Simulation summary

With GFN1-xTB (tight binding), we obtain for ordered Sn0.375Si0.125Ge0.5 (P3m1) ((11-20) in-plane biaxial strain of -1.5%) a ΔE vs. the undeformed cell of 2.568 meV atom⁻¹ and a mean in-plane stress (negative in compression) of -1.000 GPa.
Calculations on ordered Hf0.25Ti0.75O2 (P-4m2) (+1% (100) biaxial strain, out-of-plane dimension fixed) with GFN1-xTB (tight binding) yield a ΔE vs. the undeformed cell of 1.151 meV atom⁻¹ and a mean in-plane stress (negative in compression) of 1.695 GPa.